compound  system  functional  remark  result
(Y, Ce)-codoped HfO₂ in the antipolar Pbca structure (12.5% and 6.25% cation substitution, respectively, with compensating vacancies at 3.12% of O sites)  stress-free, Hf₂₆Y₄Ce₂O₆₂ SQS supercell, one configuration  r2SCAN+rVV10  -  smallest pseudocubic lattice constant 5.094 angstrom; intermediate-length cell edge in the pseudocubic setting 5.118 angstrom; longest pseudocubic axis 5.224 angstrom
bare α-Al2O3(1-102)  recoil ejection of Al from the surface, kick along the outward normal to the Al atom, which has 5 Al-O bonds to the surface and lies 0.41 Å below the highest atom, 1.22 nm² cell at 0 K, one trajectory after a recoil of 19.8 eV  r2SCAN molecular dynamics  -  normal kinetic energy of the Al atom at 4.59 fs 18.12 eV; normal kinetic energy of the Al atom at 9.53 fs 14.69 eV; normal kinetic energy of the Al atom at 14.11 fs 11.84 eV; normal kinetic energy of the Al atom at 20.33 fs 8.64 eV; normal kinetic energy of the Al atom at 27.47 fs 6.99 eV; normal kinetic energy of the Al atom at 33.87 fs 6.07 eV
germanium at the Σ5 (210)[001] symmetric tilt grain boundary in fcc copper  minimum-energy interstitial configuration, one solute per 0.86 nm²  DFT (r2SCAN)  this method missed its lab check  impurity segregation energy with respect to the substitutional position in bulk Cu (negative = attractive) 0.09 eV
wurtzite CoO(0001) with 5.7 bridging OH per nm² (a model of cobalt's native oxide)  reaction OH* + aniline → NHPh* + H2O, 1.40 nm² cell, gas at 10 Pa  transition-state theory on r2SCAN+rVV10  this method missed its lab check on sticking probabilities; includes a rearrangement of the surface  log10(net TOF / s⁻¹) at 150 °C, without competing reactions -0.6; log10(net TOF / s⁻¹) at 250 °C, without competing reactions 2.1; log10(net TOF / s⁻¹) at 350 °C, without competing reactions 2.3; log10(net TOF / s⁻¹) at 450 °C, without competing reactions 2.4